Simulation summary

Formula	Symmetry	System	Functional	Remark	net magnetization [μB/atom]
tetragonal Ti4MnAg3	P4/mmm, No. 123	-	PBEsol	-	0.18
tetragonal ZrTa2Fe3	P4/mmm, No. 123	spins ferromagnetic	PBEsol	-	0.33
tetragonal Pt4CoAl5	P4/mmm, No. 123	-	LDA	-	0.06
hexagonal Hf2FeN	P63/mmc, No. 194	-	HSE06	-	0.37
orthorhombic Co3Pt2PdNi2	Pmmm, No. 47	-	MS1	-	1.07
tetragonal Mn3Si4	I4/mmm, No. 139	spins alternating (100) planes	PBEsol	-	0.00
Ta4CrFe3	I4/mmm	I4/mmm order with 50% unlike pairs	r²SCAN	-	0.26
triclinic NiTa2Br12	P-1, No. 2	-	r2SCAN+rVV10	-	0.13
tetragonal HfZrIr2Co2In2	P-4m2, No. 115	-2.4% biaxial strain in the (001) plane, other dimensions held	PBEsol	-	0.23
antiperovskite FeCo3N	-	-	r2SCAN+SOC	-	1.58
tetragonal CoNi2Si2	I4/mmm, No. 139	on the lattice of WNi2Si2	r²SCAN	-	0.42
IrNi5	C2/m	-0.8% uniaxial strain along [001]	PBEsol	-	0.49
tetragonal MoCo3Pt4	I4/mmm, No. 139	-	r2SCAN-L	-	0.80
orthorhombic TlCrO2Cl2	Pmm2, No. 25	spins alternating (100) planes	r2SCAN+rVV10	-	0.00
orthorhombic IrNiPd4	Amm2, No. 38	-1.5% biaxial strain in the (001) plane	r²SCAN	doubtful: the run may have ended in a false, metastable or unconverged electronic or spin state	0.53
Fe2NiB	Pnma	+1.5% shear strain between [001] and [100]	LDA	-	1.06